DFT results

[DFT-LDA] Co5Se8 (0 0 1) (F-43m, #216), 9.7 Å film: density of states within about 0.2 eV of the Fermi level = 0.716 states/eV per atom
[GGA-PBEsol] Al6Ag5 (C2/m, #12): lowest optical phonon at the zone centre (negative if imaginary) = 51.91 cm⁻¹
[HISS] PtCo2, (001) slab, about 11 Å thick, with Ni for the outermost Co (remark: doubtful: the cells may be in different spin or electronic states, so their differences needn't come from the stated change): density of states within about 0.2 eV of the Fermi level = 0.315 states/eV per atom, spin polarisation near the Fermi level = -33.36 %, largest spin moment on one atom = 2.343 μB
[HSE] Sb6SeTe8, neutral vacant antimony site (next to 1 Se and 5 Te) in a sheet, 30-atom cell: work function = 4.78 eV
[DFT-LDA] AuK3Se2 (R-3c, #167), neutral selenium-on-gold antisite defect, 24-atom cell, from the pure elements (remark: doubtful: it includes the strain energy of another functional's geometry): formation energy = 0.30 eV
[HSE] ordered MoSi0.5Ge1.5 (Cm, #8), neutral vacant silicon site, 36-atom cell, from the pure elements (remark: doubtful: it includes the strain energy of another functional's geometry): formation energy = 3.06 eV
[r²SCAN] Pt9TaY2 (P4/mmm, #123), neutral vacant platinum site (site 2 of 4), 24-atom cell: mean outward shift of the defect site's first shell of neighbours = -0.023 Å, largest shift of a host atom = 0.124 Å
[optB88-vdW] ordered HfTaS2.5Se1.5 (P3m1, #156), neutral selenium-on-sulfur antisite defect (site 5 of 5), 36-atom cell, from the pure elements (remark: doubtful: it includes the strain energy of another functional's geometry): formation energy = 0.62 eV
[HSE] AlGa2P2As (Pmm2, #25), neutral oxygen interstitial defect, 24-atom cell: computed widest gap near the Fermi level = 1.794 eV, computed gap between filled and empty levels = 1.794 eV
[WC] TcSrO3, (110) slab, about 10 Å thick (on the ordered crystal's own axes): electron affinity = 2.90 eV
[DD-r²SCANH] NiPt3Ti4Ge4 (Amm2, #38), neutral vacant germanium site (next to 1 Ni, 3 Pt and 6 Ti), 24-atom cell (remark: doubtful): net spin moment of the cell = 0.250 μB, largest spin moment on one atom = 0.067 μB
[r²SCAN] Al6B2N2AsP5 (P1, #1): electron effective mass = 0.24 m_e
[GGA-PBEsol] AlSnO3 (P-31m), (11-20) surface, 5.0 Å film: ionization potential = 6.87 eV
[PET-OMat-S (machine-learned potential)] TaW2Mo (F-43m): bulk modulus = 260 GPa
[HSE] AlTi2N MAX phase, lithium substitutional on aluminum, 1 in 8: density of states within about 0.4 eV of the Fermi level = 0.345 states/eV per atom
[evGW0@r²SCAN] SnCa2O4 (Pbam, #55), selenium substitutional on tin, 1 in 4: computed widest gap near the Fermi level = 4.155 eV, computed gap between filled and empty levels = 4.155 eV [measured: undoped SnCa2O4 (Pbam): band gap = 5.05 eV]